Formula, Space group, Case, Functional, Remark, Defect formation energy [eV]
Ge4PdPt, No. 166, "neutral antisite Pd on the Pt sublattice, 24-atom simulation cell, with respect to the elemental phases", BEEF-vdW, doubtful: it includes the strain energy of another functional's geometry, 0.32
AlCa4Ga2, No. 166, "neutral interstitial Ga, 28-atom simulation cell, with respect to the elemental phases", PBEsol+D3(BJ), doubtful: it includes the strain energy of another functional's geometry, -1.16
Ga3N2P, No. 119, "neutral Ga monovacancy (next to 2 N and 2 P), 30-atom simulation cell, with respect to the elemental phases", DFT-r2SCAN, -, 2.41
CoITe, -, "neutral antisite Te on the I sublattice in a sheet, 36-atom simulation cell, with respect to the elemental phases", DFT-r2SCAN, -, 0.69
BaCu2GaSe4, No. 121, "neutral antisite Ga on the Se sublattice, 32-atom simulation cell, with respect to the elemental phases", DFT-HSE06, doubtful: it includes the strain energy of another functional's geometry, 1.06
FGaS, -, "neutral Ga monovacancy in a sheet, 48-atom simulation cell, with respect to the elemental phases", MACE-MPA-0 (machine-learned potential), -, 5.22
AuCu4Hf, No. 216, "neutral Cu monovacancy, 24-atom simulation cell, with respect to the elemental phases", DFT-PBEsol, -, 1.06
HfZr3S6Se2, P1, "neutral Li interstitial, 24-atom cell, from the pure elements", vdW-DF3-opt2, doubtful: it includes the strain energy of another functional's geometry, -1.89
AgAuPdSc, No. 119, "neutral antisite Ag on the Sc sublattice, 32-atom simulation cell, with respect to the elemental phases", DFT-HSE06, doubtful: it includes the strain energy of another functional's geometry, 2.10
MnCoGe, P31m, "neutral Ge vacancy (next to 6 Co and 3 Mn), 27-atom cell, from the pure elements", DFT-HSE06, doubtful: it includes the strain energy of another functional's geometry, 1.19
Al2NbPd9, No. 123, "neutral Pd monovacancy (site 2 of 4), 48-atom simulation cell, with respect to the elemental phases", PET-OMAD-S (machine-learned potential), -, 1.69
CaLa2NSb, No. 123, "neutral La monovacancy, 30-atom simulation cell, with respect to the elemental phases", MACE-MPA-0 (machine-learned potential), -, 0.46
In7Ir3, No. 229, "neutral antisite Ir on the In sublattice (7-fold site), iridium-rich, 40 atoms/cell", MACE-MPA-0 (machine-learned potential), -, 1.07
HfS7SeSn3, No. 160, "neutral interstitial Sn, 24-atom simulation cell, with respect to the elemental phases", r²SCAN+D3(BJ)+SOC, doubtful: it includes the strain energy of another functional's geometry, -0.09
InN7Sc4Y2, No. 44, "neutral N monovacancy (site 4 of 7), 28-atom simulation cell, with respect to the elemental phases", PET-OMat-S (machine-learned potential), -, 3.58
Au2Ga2Sb, No. 194, "neutral antisite Sb on the Au sublattice, 30-atom simulation cell, with respect to the elemental phases", WC, doubtful: it includes the strain energy of another functional's geometry, 0.79